First-principles data

With PBEsol+D3, we obtain for a neutral missing Se atom (site 2 of 5) in Cd6Se5Te (P3m1) (36-atom cell, from the pure elements) (remark: doubtful: it includes the strain energy of another functional's geometry) a formation energy E_f of 3.1 eV.